Calculated properties

Compound  Space group  Case  Method  Remark  Result
Ir1 Si2 Y2  C2/m  substitutional Mn impurity at the Ir site, 1 out of 6  DFT-HSE06  -  density of states within about 0.4 eV of the Fermi energy 0.466 states/eV per atom
B2 N1 P1(110)  Pmc2₁  12.5-Å-thick slab  HSE12  -  IP 5.77 eV
anti-rutile Ti₂N(110)  -  6.9-Å-thick slab  PET-OMAD-S (machine-learned potential)  -  E_surf 2.32 J m-2
Pd3CuZn  Cmcm  -  HISS  doubtful  density of states within about 0.2 eV of the Fermi energy 0.240 states/eV per atom
Ga5 La1 Pd1  P4/mmm  -  SOGGA  -  density of states within about 0.4 eV of the Fermi energy 0.421 states/eV per atom
Ga4 Ir2 Sc3(100)  C2/m  8.5-Å-thick slab  DFT-PBEsol  -  E_surf 1.68 J m-2
Al5P4Sb  I-4  Sn substituting for P, 1 in 16  DFT (LDA)  -  total magnetic moment per cell 0.950 Bohr magnetons; maximum local spin moment 0.310 Bohr magnetons
Al2 Ga1 In1 S6  R3  -  DFT-r2SCAN  -  direction-averaged hole mass mh (harmonic mean) 0.665 m_e; Γ-point frequency of the computational cell's topmost phonon branch 381.8 cm⁻¹; energy of mixing ΔE_mix (reference states: InAlS₃ and GaAlS₃, both in space group R3c) 5.251 meV per atom
WPO5  C2/c  N substituting for O (site 3 of 3), 1 in 20  mBEEF  doubtful: it includes the strain energy of another functional's geometry  energy of substitution 2.48 eV
Hg5ZnS3Se3  P3m1  Cl substituting for S (site 3 of 3), 1 in 9  DFT-HSE06  -  calculated energy gap between occupied and unoccupied states 0.000 eV
As4 P3 S1 Y8  R-3m  substitutional Sb impurity at the P site, 1 out of 6  DFT-r2SCAN  -  lattice parameter a 8.162 Å; length of lattice vector c 19.98 Å; avg. dopant–NN distance (6 neighbors) 2.974 Å; atomic volume change ΔΩ/Ω0 1.869 %
MgZrAuAg  F-43m  Nb substituting for Zr, 1 in 8  DFT-r2SCAN  -  lattice parameter a 6.678 Å; avg. dopant–NN distance (8 neighbors) 2.839 Å; atomic volume change ΔΩ/Ω0 -0.769 %